Computed values

Q: What does r²SCAN+rVV10 give for the band of the antisymmetric Si-O stretch of O bonded to two Si (one mode per cell) at the reacting site after the step O-H* + SiH3(NiPr2) → O-SiH3* + HNiPr2 on α-cristobalite SiO2(101) with 4.9 single silanols per nm² (1.6 nm² cell) (remark: the product may have lower forms)?
A: The mean length of the stretching bonds is 1.619 Å and the Cartesian force constant between the bond's two atoms (along the bond) is 27.1 eV/Å².